* 2H-ZnS (10-10), 13.3-Å-thick slab: PBE0@PBE electron affinity 3.2 eV; vs measured: ZnS (cubic, F-43m): electron affinity 3.9 eV (298 K)
* hexagonal BaNaP (10-10) (space group P-62m), 6.8-Å-thick slab: PBE electron affinity 2.1 eV
* orthorhombic Ga3As2Sb (100) (space group Imm2), 4.1-Å-thick slab: optB88-vdW electron affinity 3.8 eV
* ilmenite-type NbLiO3 (0001), 18.5-Å-thick slab: LDA electron affinity 3.0 eV; vs measured: NbLiO3 (R3c): electron affinity 1.5 eV
* matlockite (PbFCl) (space group P4/nmm), (100) surface, 8.1 Å film: HSE06@PBE electron affinity 2.6 eV
* monoclinic SnZnAsP (010) (space group Cc), 12.2-Å-thick slab: WC electron affinity 4.4 eV
* orthorhombic NbAlO4 (010) (space group Cmmm), 9.7-Å-thick slab: PBE electron affinity 5.7 eV
* orthorhombic Al4GaAs5 (100) (space group Imm2), 8.0-Å-thick slab: HSE06@PBE electron affinity 3.9 eV
* rhombohedral AlScN2 (10-10) (space group R-3m), 5.3-Å-thick slab: PBE electron affinity 4.0 eV
* rhombohedral GaScN2 (11-20) (space group R-3m), 9.3-Å-thick slab: LDA electron affinity 3.2 eV
* rhombohedral GaLiAsI (11-20) (space group R3m), 10.4-Å-thick slab: PBE+D3 electron affinity 4.0 eV
* triclinic O3I (space group P-1), sheet, 2 monolayers: PBE+D3(BJ) electron affinity 6.1 eV
* rhombohedral BiSnSbTe4 (space group R3m), sheet, 2 monolayers: LDA (remark: doubtful) electron affinity 4.6 eV
* rhombohedral Bi2Te3 (space group R-3m), sheet, 2 monolayers: PBE+D3 electron affinity 4.5 eV; vs measured: Bi2Te3 (R-3m): electron affinity 5.2 eV
* rhombohedral Al5P2As3 (11-20) (space group R3m), 6.0-Å-thick slab: PBE electron affinity 5.1 eV
* tetragonal PbLi2GeS4 (100) (space group I-42m), 16.2-Å-thick slab: HSE06@PBE electron affinity 4.0 eV